Benchmark for hcp Ho

C13: measured: 21 GPa (hexagonal, single crystal, 298 K) | calculated: GGA-PBE 23 GPa; optB86b-vdW 27.9 GPa; revPBE 20.6 GPa; rev-vdW-DF2 27.9 GPa; LAK 17.3 GPa; GGA-PBEsol 27.3 GPa; optB88-vdW 28.8 GPa; BEEF-vdW 25 GPa; revTPSS 25.2 GPa; OFR2 22.9 GPa; DFT-LDA 28.7 GPa; r2SCAN meta-GGA 16.9 GPa; r²SCAN+D3 16.9 GPa; revPBE+D3 23.8 GPa
C12: measured: 26 GPa (α, hcp, single crystal, 300 K, adiabatic); 25.6 GPa (single crystal); 24.8 GPa (hcp, single crystal, 300 K) | calculated: AM05 20.5 GPa; GGA-PBEsol 20.6 GPa; rev-vdW-DF2 21.9 GPa; revPBE 23.4 GPa; revTPSS 22.2 GPa; vdW-DF2 24 GPa; r2SCAN meta-GGA 29.7 GPa; DFT-LDA 25 GPa; r²SCAN+rVV10 30.3 GPa; GGA-PBE 23.7 GPa; r²SCAN+D4 30 GPa; BLYP 21.5 GPa; r²SCAN+D3 30.3 GPa; vdW-DF3-opt2 21.9 GPa
Shear modulus: measured: 26.4 GPa (hcp); 26.7 GPa (hcp); 26.67 GPa (A3 (hexagonal)); 27.85 GPa (isotropic aggregate, extrapolated to 0 K, averaged literature data) | calculated: r2SCAN meta-GGA 30.5 GPa; PBE+D3 28.4 GPa; MS2 29 GPa; rev-vdW-DF2 27.1 GPa; revPBE 27.9 GPa; optB88-vdW 26.4 GPa; AM05 28.2 GPa; optB86b-vdW 27.4 GPa; DFT-LDA 28.1 GPa; GGA-PBEsol 27.7 GPa; revTPSS 29.4 GPa; GGA-PBE 28.2 GPa; vdW-DF3-opt2 27.1 GPa; LAK 31.3 GPa
C11: measured: 76.2 GPa (hcp, single crystal, 300 K) | calculated: revTPSS 80.1 GPa; DFT-LDA 83.6 GPa; AM05 76.8 GPa; GGA-PBEsol 76.1 GPa; vdW-DF-cx 76.3 GPa; GGA-PBE 79.6 GPa; LAK 89.8 GPa; OFR2 85.8 GPa; PBE+D3 77.6 GPa; optB88-vdW 74.8 GPa; RPBE 77.4 GPa; vdW-DF3-opt2 75.8 GPa; revPBE 78.4 GPa; r2SCAN meta-GGA 87.3 GPa
C33: measured: 80.15 GPa (α, hcp, single crystal, 300 K, adiabatic); 77.6 GPa (hcp, single crystal, 300 K) | calculated: DFT-LDA 97.9 GPa; optB86b-vdW 91.5 GPa; BEEF-vdW 90.5 GPa; GGA-PBE 86.5 GPa; BLYP 80.4 GPa; r2SCAN meta-GGA 87.7 GPa; vdW-DF3-opt2 91.7 GPa; GGA-PBEsol 91.3 GPa; rev-vdW-DF2 90.9 GPa; RPBE 81.3 GPa; rVV10 90.6 GPa; MS2 92.3 GPa; PBE+D3 91.1 GPa; optB88-vdW 89.9 GPa
Poisson's ratio: measured: 0.255 (hcp) | calculated: r2SCAN meta-GGA 0.214; DFT-LDA 0.253; optB86b-vdW 0.243; rVV10 0.244; GGA-PBEsol 0.237; BEEF-vdW 0.238; vdW-DF2 0.25; revPBE+D3 0.222; GGA-PBE 0.229; AM05 0.231; rev-vdW-DF2 0.244; optB88-vdW 0.251; vdW-DF-cx 0.24; r²SCAN+D3 0.213